First-principles data

Calculations on AsOBr (C2, No. 5) with r²SCAN+rVV10 yield an atomic volume of 23.5 Å³ per atom.
Calculations on CdIn4Sb4S (R3m) with r²SCAN+rVV10 yield a volume-specific absorption cross-section σ_abs/V of a small sphere in H₂O (400–700 nm) of 8.5 μm²/μm³ and a volume-specific absorption cross-section σ_abs/V of a small sphere in H₂O (700–1350 nm) of 1.4 μm²/μm³.
With r2SCAN, we obtain for SrAu4Te (F-43m) a gold 5d occupation number per atom of 9.8, a band center ε_5d − EF of occupied Au states of -4.50 eV, a tellurium 5s occupation number per atom of 1.9, a band center ε_5s − EF of occupied Te states of -11.44 eV, a tellurium 5p occupation number per atom of 4.8 and a band center ε_5p − EF of occupied Te states of -2.93 eV.
Calculations on Ni(O2)Cl (P-1, No. 2) with HSE06 yield a largest unsigned sphere-projected magnetic moment among nickel sites of 1.55 μB, a largest unsigned sphere-projected magnetic moment among oxygen sites of 0.27 μB and a largest unsigned sphere-projected magnetic moment among chlorine sites of 0.12 μB.
With r2SCAN, we obtain for Mg3AuGa3Ge2 (P-62m) a mean Bader charge on magnesium atoms of 1.61 e, a mean Bader charge on gold atoms of -1.74 e, a mean Bader charge on gallium atoms of 0.07 e and a mean Bader charge on germanium atoms of -1.65 e.
Calculations on Al2Se3 (I41md) with r²SCAN+rVV10 yield a dE_g/dP of -79.9 meV/GPa, a calculated V(dE_g/dV) of 2.31 eV, a calculated dE_g^dir/d ln V of 2.31 eV and a bulk modulus of elasticity of 28.9 GPa.
Calculations on RbKCaF4 (I4mm, No. 107) with r2SCAN yield a mean Bader charge on rubidium atoms of 0.90 e, a mean Bader charge on potassium atoms of 0.90 e, a mean Bader charge on calcium atoms of 1.65 e and a mean Bader charge on fluorine atoms of -0.86 e.
With r²SCAN+rVV10, we obtain for MoBr6 (R-3) an electron effective mass of 0.84 m0.